Computed values

With RPBE ΔSCF on r2SCAN+rVV10 geometries, we obtain for a surface Ta atom (bonded to 10 Ta, and to N of the adsorbate; level with the adsorbate-free surface's top heavy atom; one of 2 alike) beside reacted NO (split into N (on Ta) and O (on Ta)) on Ta(110) (clean surface) (surface coverage 0.81 nm⁻²) (remark: other products may be lower) a core-level Ta 4f7/2 binding energy (from the Fermi level, calibrated to one measured line) of 22.21 eV and a core-level Ta 4f7/2 binding-energy shift (relative to the substrate's own line) of 0.65 eV.